With DFT-r2SCAN, we obtain for Al4NdNi (Cmcm) a crystallographic density Dx of 4.85 g cm⁻³, a decomposition energy (negative if stable) of 5 meV/atom and a total density of states (TDOS) at EF of 0.32 per eV per atom. Calculations on Ge5Rh3Tb2 (Ibam) with DFT-r2SCAN yield a crystallographic density Dx of 9.27 g cm⁻³, a decomposition energy (negative if stable) of -6 meV/atom and a total density of states (TDOS) at EF of 0.46 per eV per atom. Calculations on AlGaPS (R3m) with r2SCAN+rVV10 yield a crystallographic density Dx of 3.17 g cm⁻³, a decomposition energy (negative if stable) of 33 meV/atom and an atomization energy per atom of 4.14 eV/atom. Calculations on Cl2Hg2P (C2/m) with r2SCAN+rVV10 yield a crystallographic density Dx of 7.09 g cm⁻³, a decomposition energy (negative if stable) of -15 meV/atom and an atomization energy per atom of 2.16 eV/atom. Calculations on LiMgIrH6 (F-43m) with DFT-r2SCAN yield a crystallographic density Dx of 5.29 g cm⁻³, a decomposition energy (negative if stable) of -34 meV/atom and an atomization energy per atom of 3.20 eV/atom. Calculations on HgIn (R-3m) with DFT-PBE yield a crystallographic density Dx of 9.55 g cm⁻³, a decomposition energy (negative if stable) of -4 meV/atom, an atomization energy per atom of 1.25 eV/atom and a total density of states (TDOS) at EF of 0.45 per eV per atom. Calculations on Eu2PI (R-3m) with r2SCAN+rVV10 yield a crystallographic density Dx of 6.18 g cm⁻³, a decomposition energy (negative if stable) of -66 meV/atom, an atomization energy per atom of 4.12 eV/atom and a total density of states (TDOS) at EF of 0.41 per eV per atom. With r2SCAN+rVV10, we obtain for Al5In3Se16Zn4 (P-4) a crystallographic density Dx of 4.75 g cm⁻³, a decomposition energy (negative if stable) of 2 meV/atom and an atomization energy per atom of 3.62 eV/atom. Calculations on CuS2Sc (P2/m) with r2SCAN+rVV10 yield a crystallographic density Dx of 4.00 g cm⁻³, a decomposition energy (negative if stable) of -26 meV/atom and an atomization energy per atom of 5.13 eV/atom. Calculations on Nb2Se (I4/mmm) with optB86b-vdW yield a crystallographic density Dx of 7.21 g cm⁻³ and a total density of states (TDOS) at EF of 0.841 per eV per atom.